DFT results

With hybrid DFT (HSE06), we obtain for a (11-20) slab of rhombohedral Nb2TaTiC3 (R3m, no. 160) (6.2 Å thick film) a work function of 3.43 eV.

Calculations on tetragonal Pb3BaSeS3 (I4/mmm, no. 139) with DFT (r2SCAN) yield a hole mass (harmonic mean over directions) of 0.176 m_e.

Calculations on tetragonal GaAu5Ca (I-4m2, no. 119) with DFT-LDA yield a density of states within about 0.4 eV of the Fermi level of 0.357 states/eV per atom.

Calculations on Pt3In4 (R-3m) with hybrid DFT (HSE06) yield a density of states within about 0.4 eV of the Fermi level of 0.340 states/eV per atom.

Calculations on neutral V(Ba) in rhombohedral PdBa2Se (R-3m, no. 166) (28-atom supercell) with hybrid DFT (HSE06) yield a calculated widest gap near the Fermi level of 0.620 eV, a calculated gap between filled and empty levels of 0.000 eV and a largest spin moment on one atom of 0.240 μB.

With HSE12s, we obtain for neutral V(Ta) (site 1 of 2) in trigonal MoTa2Se4Te2 (P3m1, no. 156) (36-atom supercell) (remark: doubtful: the cells may differ in a second way, such as a distortion that only some of them made, so their differences needn't come from the stated change) a density of states within about 0.4 eV of the Fermi level of 0.421 states/eV per atom.

With HISS, we obtain for a (11-20) slab of trigonal Bi2CaO6 (P-31m, no. 162) (5.5 Å thick film) an electron affinity of 5.90 eV.

With DFT (PBEsol), we obtain for a (11-20) slab of trigonal ZnBeMgTe3 (P3m1, no. 156) (8.5 Å thick film) an electron affinity of 3.31 eV.